We ran RPBE//r2SCAN+rVV10 on the etch step (*O)2SiF2 + HF(g) + H2O(g) → (*O)SiF3 + *OH + H2O(g) (HF breaking the Si-O back bond, with H2O as the proton's relay) on amorphous SiO2 with 4.1 OH per nm² (at a site where one Si atom starts bonded to F at 1.58, F at 1.58, O at 1.59, O at 1.61 Å, 1.45 nm² cell) (remark: r2SCAN+rVV10 missed its lab check on barriers; a better way to the gas may need less; one patch of a glass that a learned potential made; one site of one small amorphous model; the reference surface relaxed to a lower form; the surface is metastable, as it has a lower form) and found that its overall energy barrier, desorption included (largest energy rise from any state to any later state) is 1.04 eV.